Formula, Symmetry, Case, Method, Remark, Result
Cd4NbTa5, Cmmm, -, PET-MAD-S 1.6 (machine-learned potential), -, bulk modulus 120 GPa
AuTa2, I4/mcm, -, DFT (PBEsol), -, volume 18.0 Å³ per atom
MgZrSe2, P63/mmc, "(11-20) surface, 9.3 Å film", HISS, -, theoretical band gap 0.17 eV
Zn2HgSSe2, I-4m2, "neutral Hg-on-Se antisite defect (Hg_Se), simulation box of 30 atoms", r2SCAN meta-GGA, -, mean outward shift of the defect site's first shell of neighbours 0.054 Å; largest shift of a host atom 0.655 Å
AlCoIrMn(110) slab, F-43m, thickness t = 4.1 Å, r2SCAN meta-GGA, doubtful, work function 4.37 eV
AlYSi, P31m, "neutral B interstitial defect (B_i), simulation box of 27 atoms", HSE06 hybrid DFT, -, density of states within about 0.4 eV of the Fermi level 0.305 states/eV per atom
Sc5Ge3, Fmmm, -, DFT-LDA, -, density of states within about 0.4 eV of the Fermi level 1.078 states/eV per atom
SrAuGa2Sn, Imm2, "(100) surface, 4.4 Å film", DFT (PBEsol), doubtful, density of states within about 0.2 eV of the Fermi level 0.474 states/eV per atom
PtRhYSi2, Cmme, -, r2SCAN meta-GGA, -, lattice constant a 5.809 Å; lattice constant b 5.810 Å; lattice constant c 9.914 Å
Al4Ir5W, P4/mmm, -, SG4, doubtful: it includes the strain energy of another functional's geometry, energy of formation -0.78 eV per atom
Co6TaGe6(10-11) slab, P6/mmm, thickness t = 3.7 Å, DFT (PBEsol), -, density of states within about 0.2 eV of the Fermi level 0.932 states/eV per atom
NbVO4, P2/c, -, MACE-MPA-0 (machine-learned potential), without LO-TO splitting, top optical phonon 769 cm⁻¹
MoVTi6C4, R3m, "neutral Ti monovacancy (v_Ti) (site 1 of 2), pure-element reservoirs, 24-atom supercell", DFT (PBEsol), -, defect formation energy 4.41 eV
Cd2GeSe4(101) slab, I-42m, thickness t = 10.5 Å, r2SCAN meta-GGA, -, surface energy 0.28 J/m²
Ga4Co2RuY(10-10) slab, R-3m, thickness t = 4.7 Å, HSE12s, -, net moment 0.58 μB per atom
FeN2(010) slab, Pnnm, thickness t = 4.6 Å, r2SCAN meta-GGA, -, net moment 0.54 μB per atom
Ag3RuSc4, P4/mmm, -, r2SCAN meta-GGA, -, volume 19.0 Å³ per atom
Po3Bi2, R-3m, "2D sheet, 1 ML", rev-vdW-DF2, -, mean electron mass 0.04 electron masses
ReMoB4, Cm, -, r2SCAN meta-GGA, -, density of states within about 0.4 eV of the Fermi level 0.233 states/eV per atom
CoNi2InSb, P-6m2, "neutral In interstitial, 30-atom cell, from the pure elements", PET-OMat-S (machine-learned potential), -, defect formation energy 0.41 eV
La5Ge2Te, Fmmm, "neutral Te monovacancy (V_Te), pure-element reservoirs, 32-atom supercell", DFT (PBEsol), -, defect formation energy 4.12 eV
ZnPd7As2Te2, I4/mmm, "neutral Pd monovacancy (V_Pd) (6-fold site), simulation box of 24 atoms", r2SCAN meta-GGA, -, mean outward shift of the defect site's first shell of neighbours -0.100 Å; largest shift of a host atom 0.516 Å
Sr2Ag4In3Al, P-4m2, "neutral Sr vacancy, 30-atom cell", r2SCAN meta-GGA, -, mean outward shift of the defect site's first shell of neighbours -0.043 Å; largest shift of a host atom 0.585 Å
SnGeS2Se2, P21/m, "2D sheet, 1 ML", rVV10, -, hole mass (harmonic mean over directions) 0.709 m_e